crystal	space group	case	functional	result
YbGa	Pm-3m, No. 221	-	PBE	calculated band-gap energy 0.00 eV
AsPO<sub>4</sub>	Cc, No. 9	-	r2SCAN	E<sub>form</sub> -1.85 eV atom⁻¹
NaAuBi	F-43m, No. 216	-	r2SCAN	volume 25.8 Å^3/atom
PdZn<sub>2</sub>	Pnma, No. 62	wavelength: 633, thickness: 10	r2SCAN	b* value 10; chroma in the L*a*b* color space 10; solar absorptance α<sub>s</sub> (flat surface) 29 %; visible light transmittance of a film 10 nm thick 24 %; spectral bandwidth of optical hyperbolicity 0.00 eV; reflectivity difference ΔR between polarisations at λ = 633 nm 14 points
ZnICl	P3<sub>1</sub>, No. 144	-	HSE06	calculated band-gap energy 4.35 eV
Ta4Mo2ZnSn	Pmmm	-	r2SCAN	theoretical density 13.30 g/cm^3; cohesive energy of the solid 5.96 eV atom⁻¹; density of states at the Fermi energy 0.998 per eV per atom
NaScSe<sub>2</sub>	R-3m, No. 166	-	HSE06	calculated band-gap energy 2.18 eV
InSn	Pmmm	-	r2SCAN	intrinsic resistivity at 300 K 15.9 μΩ cm